compound	space group	case	method	result	measured
NiSc3O6	P21/c	-	r2SCAN+U	theoretical minimum direct band gap 1.55 eV	-
monoclinic Bi4Co3IO14	Cm	-	r2SCAN+U	theoretical minimum direct band gap 0.64 eV	-
Mg3Ge2O5(OH)4	P31m	-	HSE06+D3	theoretical minimum direct band gap 4.89 eV; crystal density 3.29 g/cm³; energy above the lowest-energy combination of other phases 12 meV atom⁻¹	-
trigonal Cd4AlPTe4	P3	-	r2SCAN+rVV10	theoretical minimum direct band gap 0.78 eV	-
rhombohedral Na2B6Se3	R-3c	-	HSE	theoretical minimum direct band gap 2.59 eV	-
orthorhombic CaLuAgTe3	Pnma	-	r2SCAN+rVV10	theoretical minimum direct band gap 1.12 eV	-
Ag2Se	C2/m	no spin	HSE	theoretical minimum direct band gap 2.21 eV; crystal density 6.22 g/cm³	Ag2Se (P212121): density 8 g/cm³; Ag2Se (orthorhombic, P212121): band gap 0.15 eV
orthorhombic Sr2Zn2TiN4	Aea2	-	r²SCAN	theoretical minimum direct band gap 2.59 eV	-
tetragonal Hf3Pt4Sb4	I-42m	-	HSE	theoretical minimum direct band gap 1.88 eV	-
tetragonal CaCuN	P4_2/mmc	-	r²SCAN	theoretical minimum direct band gap 0.53 eV	-
monoclinic KLiO2	C2/m	-	HSE	theoretical minimum direct band gap 4.46 eV	-
trigonal MgFe3AlZrO9	P3c1	-	HSE	theoretical minimum direct band gap 3.05 eV	-
CrSnSeO4	P1	-	r2SCAN+U+rVV10	theoretical minimum direct band gap 0.14 eV	-
tetragonal Cu2ThO4	I4_1/a	-	r2SCAN+U	theoretical minimum direct band gap 1.81 eV	-
triclinic MnTi2GeO6	P1	-	r2SCAN+U	theoretical minimum direct band gap 1.03 eV	-
monoclinic YZnGaO4	C2/m	-	r²SCAN	theoretical minimum direct band gap 3.17 eV	-